When triclinic C15H17NO2S (No. 2) is calculated with r2SCAN+rVV10, the ΔHf is -0.2 eV per atom.
We ran r2SCAN+rVV10 on rhombohedral MnCr4Te8 (No. 166) and found that its ΔHf is -0.4 eV per atom.
We ran r2SCAN on orthorhombic RbNa2NpO5 (No. 71) and found that its ΔHf is -2.4 eV per atom.
When ZrI4 (C2/c) is calculated with r2SCAN+rVV10, the ΔHf is -1.1 eV per atom. Experimentally, ZrI4 (phase not stated) has a formation enthalpy of -485.3 kJ/mol (298 K).
When cubic Sc2PdAg (No. 225) is calculated with r2SCAN, the ΔHf is -0.6 eV per atom.
We ran r2SCAN on tetragonal Ti2AgZn (No. 99) and found that its ΔHf is -0.1 eV per atom.
When orthorhombic La5IrSi2 (No. 62) is calculated with r2SCAN, the ΔHf is -0.7 eV per atom.
We ran r2SCAN on monoclinic Sr3Zn2Ga4 (No. 12) and found that its ΔHf is -0.5 eV per atom.
When hexagonal Mg2RhSi3 (No. 194) is calculated with r2SCAN, the ΔHf is -0.3 eV per atom.
We ran r2SCAN on trigonal Tl3Y(PO4)2 (No. 164) and found that its ΔHf is -2.3 eV per atom.
We ran r2SCAN+U on MnGaF5 (Immm) and found that its ΔHf is -2.9 eV per atom.
When monoclinic Cu3AgZn2 (No. 12) is calculated with r2SCAN, the ΔHf is 0.0 eV per atom.
When orthorhombic Ba6Sr3Pt (No. 63) is calculated with r2SCAN, the ΔHf is -0.2 eV per atom.
When AgTh2(PO4)3 (Cc) is calculated with r2SCAN, the ΔHf is -2.9 eV per atom.
When Na4Pa3O10 (I4/mmm) is calculated with r2SCAN, the ΔHf is -2.9 eV per atom.
We ran r2SCAN on KLuZnS3 (Cmcm) and found that its ΔHf is -1.7 eV per atom.
When tetragonal Sc5NiIn4 (No. 123) is calculated with r2SCAN, the ΔHf is -0.5 eV per atom.
We ran r2SCAN+U+rVV10 on monoclinic NiMnI6 (No. 12) and found that its ΔHf is -0.3 eV per atom.
When orthorhombic ordered Sn0.5Ge0.5S (No. 31) is calculated with r2SCAN+rVV10, the ΔHf is -0.4 eV per atom.
When orthorhombic ScTi2 (No. 59) is calculated with r2SCAN, the ΔHf is 0.1 eV per atom.
We ran r2SCAN+rVV10 on Rb2NbBr6 (I4/mmm) and found that its ΔHf is -1.5 eV per atom.
When orthorhombic LaFeZr2N4 (No. 63) is calculated with r2SCAN, the ΔHf is -1.5 eV per atom.
When monoclinic V3WCr (No. 12) is calculated with r2SCAN, the ΔHf is 0.0 eV per atom.
When Sc6MnPd5 (Immm) is calculated with r2SCAN, the ΔHf is -0.8 eV per atom.
We ran r2SCAN on monoclinic ZrAu5 (No. 12) and found that its ΔHf is -0.3 eV per atom.
When Sr12Au6Sn (Im-3) is calculated with r2SCAN, the ΔHf is -0.6 eV per atom.
We ran r2SCAN on Ga8Al (I4/mmm) and found that its ΔHf is 0.2 eV per atom.
We ran r2SCAN on trigonal RbGaSiO4 (No. 159) and found that its ΔHf is -2.6 eV per atom.
We ran r2SCAN+rVV10 on monoclinic Rb3OF (No. 15) and found that its ΔHf is -1.8 eV per atom.
When trigonal CsCaNpCl6 (No. 163) is calculated with r2SCAN+U, the ΔHf is -2.5 eV per atom.
When orthorhombic BaNi2N4 (No. 65) is calculated with r2SCAN, the ΔHf is -0.3 eV per atom.
We ran r2SCAN on monoclinic K2Cu3Zn(PO4)3F (No. 11) and found that its ΔHf is -2.0 eV per atom.